HSEsol gives ordered Ge0.5Si0.5O2 (space group F-43m) a theoretical energy band gap of 6.2 eV.